Calculated properties

* NbWS2Se2 [Pm], +1.6% biaxial strain in the (001) plane, other dimensions held: r²SCAN+D3(BJ) calculated energy gap 0.00 eV
* intermetallic Pt2Cu3Al5 [P4/mmm], uniaxially strained by +3.6% along [110]: r2SCAN meta-GGA calculated energy gap 0.00 eV
* intermetallic V3Ag2 [I4/mmm]: HSE06 hybrid DFT calculated energy gap 0.00 eV
* Ga4Al4Se7S [P3m1], +4.5% (0001) biaxial strain, out-of-plane dimension fixed: HISS calculated energy gap 1.37 eV